DFT results

* silylated a-SiO2 (OSiMe3: 2.1 nm⁻², OH: 2.1 nm⁻²), etch step (*O)3Si(OH) + HF(g) → (*O)3SiF + H2O(g) (HF replacing OH), reacting Si initially has O nearest neighbors at 1.60, 1.61, 1.62 and 1.65 Å and loses its bond to the one at 1.62 Å, 1.45 nm² cell: transition-state theory on RPBE//r²SCAN+rVV10 (remark: r2SCAN+rVV10 missed its lab check on barriers; one patch of a glass that a learned potential made; one site of one small amorphous model) log10 of the elementary-step rate per free surface site in s⁻¹ from the gas at p = 1 Torr and T = 25 °C -15.5, log10 of the elementary-step rate per free surface site in s⁻¹ from the gas at p = 1 Torr and T = 250 °C -7.9, log10 of the elementary-step rate per free surface site in s⁻¹ from the gas at p = 1 Torr and T = 600 °C -3.9
* Si(111) with a single hydrogen atom chemisorbed on each first-layer silicon atom, etch step (*Si)GeH(OH)2 + HCl(g) → *SiH + GeHCl(OH)2(g) (HCl breaking the last Ge-Si back bond), 1.15 nm² surface cell: transition-state theory on HSE06-D3(BJ)//r²SCAN+rVV10 (remark: r2SCAN+rVV10 missed its lab check on barriers) log10 of the elementary-step rate per free surface site in s⁻¹ from the gas at p = 1 Torr and T = 25 °C -19.0, log10 of the elementary-step rate per free surface site in s⁻¹ from the gas at p = 1 Torr and T = 250 °C -9.9, log10 of the elementary-step rate per free surface site in s⁻¹ from the gas at p = 1 Torr and T = 600 °C -5.0, log10 of the rate constant in s⁻¹ for passage from the adsorbed state through the TS at 25 °C -15.0, log10 of the rate constant in s⁻¹ for passage from the adsorbed state through the TS at 250 °C -3.4, log10 of the rate constant in s⁻¹ for passage from the adsorbed state through the TS at 600 °C 2.9